r2SCAN on HSE06 geometries run on 4H-silicon carbide, Ti–Sc defect pair (Ti_Si–Sc_Si), 4H polytype, charge 0, spin 1/2, on the quasi-cubic site of Si and the quasi-cubic site of Si, about C1 symmetry, nucleus: Si with 4 C at 1.86 to 1.88 Å, 1.86 Å from the atom with the most spin, mean of 2 alike finished: net unpaired spin inside the atomic Voronoi polyhedron = 0.000 electrons
DD-PBE0 on HSE06 geometries run on diamond-cubic germanium (Fd-3m, cubic), H–Sn defect pair (Hᵢ–Sn_Ge), at the measured lattice, charge 0, spin 1/2, about C3v symmetry, nucleus: Ge with 4 Ge at 2.45 Å, 4.11 Å from the atom with the most spin, mean of 3 alike (remark: this charge is never the stable one; sensitive to the k-mesh) finished: net unpaired spin inside the atomic Voronoi polyhedron = 0.021 electrons
DD-PBE0 on HSE06 geometries run on monoclinic HfO2 (P21/c), Al on Hf's site next to Sc on Hf's site, charge -1, spin 1/2, about C1 symmetry, nucleus: Hf with 7 O at 2.07 to 2.22 Å, 3.14 Å from the atom with the most spin (remark: this charge is never the stable one) finished: net unpaired spin inside the atomic Voronoi polyhedron = -0.004 electrons
r2SCAN on HSE06 geometries run on wurtzite aluminum nitride, Ru at the Al position, charge +2, spin 1/2, about Cs symmetry, nucleus: Ru with 4 N at 1.86 to 1.96 Å, part of the defect and with the most spin finished: net unpaired spin inside the atomic Voronoi polyhedron = 0.643 electrons
DD-PBE0 on HSE06 geometries run on silicon-I, Zn–Bi defect pair (Zn_Si–Bi_Si), charge 0, spin 1/2, about Cs symmetry, nucleus: Si with 3 Si at 2.33 to 2.35 Å and 1 Bi at 2.63 Å, 6.25 Å from the atom with the most spin (remark: probably depends on the cell's size) finished: net unpaired spin inside the atomic Voronoi polyhedron = 0.023 electrons
HSE run on ordered Hf₀.₅Zr₀.₅O₂ (Pc, monoclinic), H–Ti defect pair (Hᵢ–Ti_Hf), polar orthorhombic phase, Hf and Zr in alternate (001) planes, charge 0, spin 1/2, about C1 symmetry, nucleus: Ti with 7 O at 2.08 to 2.36 Å and 1 H at 2.30 Å, part of the defect and with the most spin finished: net unpaired spin inside the atomic Voronoi polyhedron = 0.903 electrons, PAW-sphere s spin population of the atom = 0.005 electrons, integrated p spin density inside the atomic PAW sphere = 0.007 electrons, N_d↑ − N_d↓ in the atom's PAW sphere = 0.876 electrons
HSE run on hexagonal lanthanum oxide, vacancy–N defect pair (Vac_O–N_O), charge 0, spin 1/2, on the O site with 6 La at a mean 2.73 Å and the O site with 4 La at a mean 2.39 Å, about Cs symmetry, nucleus: La with 6 O at 2.30 to 2.71 Å, 3.91 Å from the atom with the most spin, mean of 2 alike finished: net unpaired spin inside the atomic Voronoi polyhedron = 0.130 electrons, PAW-sphere s spin population of the atom = 0.003 electrons, integrated p spin density inside the atomic PAW sphere = 0.010 electrons, N_d↑ − N_d↓ in the atom's PAW sphere = 0.016 electrons, f-projected spin magnetization within the atom's PAW sphere = 0.005 electrons
HSE run on α-quartz SiO2 (P3221), P on Si's site next to Sn on Si's site, charge 0, spin 1/2, about C1 symmetry, nucleus: Sn with 4 O at 1.96 to 2.17 Å, part of the defect and with the most spin finished: net unpaired spin inside the atomic Voronoi polyhedron = 0.478 electrons, PAW-sphere s spin population of the atom = 0.331 electrons, integrated p spin density inside the atomic PAW sphere = 0.101 electrons, N_d↑ − N_d↓ in the atom's PAW sphere = 0.011 electrons, f-projected spin magnetization within the atom's PAW sphere = 0.013 electrons